First-principles data

orthorhombic NiIrTi2Si2(100) surface (space group Pmn2_1), 3.7 Å thick layer by LDA → work function 4.8 eV